Computed values

According to PET-OMat-S (machine-learned potential), MnRuP2 in P21/m has a bulk modulus of 193 GPa.

At the PET-MAD-S 1.6 (machine-learned potential) level, ZrSnSe4 in Imma shows a bulk modulus of 37 GPa.